| Compound | System | Theory | Remark | Thermochemical threshold E_th(0 K) [eV] |
|---|---|---|---|---|
| gas-phase EI fragmentation pathway PF₂Cl + e⁻ → PFCl + F⁺ + 2e⁻ | - | CCSD(T)//ωB97X-D3(BJ) | not checked against measurements | 22.64 |
| neutral loss of SH on electron ionization of gaseous Ti(SH)₂ (products: Ti(SH)⁺ + SH + 2 e⁻) | - | B2GP-PLYP-D3(BJ)//ωB97X-D3(BJ) | not checked against measurements | 10.40 |
| gas-phase EI fragmentation pathway WI₂ + e⁻ → WI + I⁺ + 2e⁻ | - | r2SCAN-D4//ωB97X-D3(BJ) | not checked against measurements; includes a large, rough spin-orbit shift | 13.59 |
| gas-phase dissociative ionization e⁻ + Al(iPr)Cl2 → AlCl2⁺ + iPr + 2 e⁻ | - | PBE0-D3(BJ)//ωB97X-D3(BJ) | not checked against measurements | 10.88 |
| electron-impact dissociative attachment of ZnClBr gas forming ZnBr and Cl⁻ | - | CCSD(T)//ωB97X-D3(BJ) | not checked against measurements | 0.91 |
| the gas-phase dissociative ionization e⁻ + TiCl(NH2)2 → TiCl(NH2) + NH2⁺ + 2 e⁻ | - | PBE0-D3(BJ)//ωB97X-D3(BJ) | not checked against measurements | 15.03 |
| gas-phase ion-pair formation e⁻ + InMe2(CH2tBu) → InMe(CH2tBu)⁺ + CH3⁻ + e⁻ | - | B2GP-PLYP-D3(BJ)//ωB97X-D3(BJ) | not checked against measurements | 8.16 |
| the gas-phase ion-pair formation e⁻ + SrCl2 → SrCl⁺ + Cl⁻ + e⁻ | - | ωB97M-V//ωB97X-D3(BJ) | not checked against measurements | 6.87 |
| gas-phase dissociative electron attachment e⁻ + BMe2(OAc) → BMe(OAc)⁻ + CH3 | - | r2SCAN-D4//ωB97X-D3(BJ) | not checked against measurements | 2.71 |
| gas-phase EI fragmentation pathway CHF₂CF₂CH₂F + e⁻ → CHF₂CFCH₂F + F⁺ + 2e⁻ | parent molecule: 1,1,2,2,3-pentafluoropropane | r2SCAN-D4//ωB97X-D3(BJ) | - | 22.38 |
| gas-phase dissociative electron attachment e⁻ + C3F8 → n-C3F7⁻ + F | parent molecule: octafluoropropane | PBE0-D3(BJ)//ωB97X-D3(BJ) | not checked against measurements | 3.40 |
| gas-phase dissociative ionization e⁻ + InMe(NEtMe) → InMe + NEtMe⁺ (rearranged) + 2 e⁻ | - | B2GP-PLYP-D3(BJ)//ωB97X-D3(BJ) | not checked against measurements | 6.24 |
| gas-phase dissociative ionization e⁻ + CrO2H(OiPr) → CrO2H⁺ (rearranged) + OiPr + 2 e⁻ | - | r2SCAN-D4//ωB97X-D3(BJ) | not checked against measurements; the double hybrid and the other functionals disagree | 11.66 |
| gas-phase dissociative electron attachment e⁻ + LaMe → La + CH3⁻ | - | r2SCAN-D4//ωB97X-D3(BJ) | not checked against measurements; an atom's spin-orbit lowering may be too small | 2.60 |
| gas-phase dissociative ionization e⁻ + PCl2(OtBu) → PCl(OtBu)⁺ + Cl + 2 e⁻ | - | ωB97M-V//ωB97X-D3(BJ) | not checked against measurements | 10.51 |
| gas-phase dissociative electron attachment e⁻ + Hf(MeCp)(NMe2)3 → Hf(MeCp)(NMe2)2⁻ + NMe2 | - | PBE0-D3(BJ)//ωB97X-D3(BJ) | not checked against measurements | 3.70 |
| the gas-phase dissociative electron attachment e⁻ + AlCl(OMe) → AlCl⁻ + OCH3 | - | ωB97M-V//ωB97X-D3(BJ) | not checked against measurements | 2.57 |
| gas-phase dissociative electron attachment e⁻ + Si(vinyl)4 → Si(vinyl)3 + C2H3⁻ | - | ωB97M-V//ωB97X-D3(BJ) | not checked against measurements | 3.46 |
| gas-phase ion-pair formation e⁻ + SnMe2I2 → SnMe2I⁺ + I⁻ + e⁻ | - | r2SCAN-D4//ωB97X-D3(BJ) | not checked against measurements | 6.61 |
| gas-phase dissociative ionization e⁻ + TaF4(NHtBu) → TaF4 + NHtBu⁺ (rearranged) + 2 e⁻ | - | r2SCAN-D4//ωB97X-D3(BJ) | not checked against measurements | 8.95 |
| gas-phase dissociative ionization e⁻ + SnMe3(tBu) → SnMe2(tBu)⁺ + CH3 + 2 e⁻ | - | PBE0-D3(BJ)//ωB97X-D3(BJ) | not checked against measurements | 9.01 |
| gas-phase dissociative electron attachment e⁻ + HfCp2(OMe)2 → HfCp(OMe)2⁻ + Cp | - | ωB97M-V//ωB97X-D3(BJ) | not checked against measurements | 3.74 |
| NH₂⁻ formation from gaseous ReO(NH₂) by electron-induced ion-pair dissociation, leaving ReO⁺ | - | r2SCAN-D4//ωB97X-D3(BJ) | not checked against measurements; a ground state's spin is unsure | 12.09 |
| dissociative electron attachment to gas-phase SbI₃ yielding SbI₂⁻ + I | - | PBE0-D3(BJ)//ωB97X-D3(BJ) | not checked against measurements; a ground state's spin is unsure | -0.04 |
| gas-phase dissociative electron attachment e⁻ + ZnEt2(OH2) → ZnEt(OH2) + C2H5⁻ | - | PBE0-D3(BJ)//ωB97X-D3(BJ) | not checked against measurements | 3.14 |
| gas-phase EI fragmentation pathway H₂SO₄ + e⁻ → HOSO₃ + H⁺ + 2e⁻ | parent molecule: sulfuric acid | CCSD(T)//ωB97X-D3(BJ) | not checked against measurements | 18.29 |
| gas-phase dissociative ionization e⁻ + Ge(CH2SiMe3)Cl3 → Ge(CH2SiMe3)Cl2⁺ + Cl + 2 e⁻ | - | r2SCAN-D4//ωB97X-D3(BJ) | not checked against measurements | 11.11 |
| gas-phase ion-pair formation e⁻ + InMe(NMe2) → InMe⁺ + NMe2⁻ + e⁻ | - | r2SCAN-D4//ωB97X-D3(BJ) | not checked against measurements | 7.91 |
| gas-phase ion-pair formation e⁻ + RhCp(CO)(PF3) → Rh(CO)(PF3)⁺ + Cp⁻ + e⁻ | - | r2SCAN-D4//ωB97X-D3(BJ) | not checked against measurements | 9.77 |
| dipolar dissociation (DD) channel e⁻ + SiHF₂Br → F⁻ + [SiHFBr]⁺ + e⁻ (gas phase) | - | CCSD(T)//ωB97X-D3(BJ) | not checked against measurements | 11.36 |
| gas-phase electron–AlBr₂ collision process yielding the AlBr⁺ fragment ion, a neutral Br atom and 2 free electrons | - | r2SCAN-D4//ωB97X-D3(BJ) | not checked against measurements | 11.52 |
| gas-phase dissociative ionization e⁻ + YCp2 → YCp⁺ + Cp + 2 e⁻ | - | r2SCAN-D4//ωB97X-D3(BJ) | not checked against measurements | 9.54 |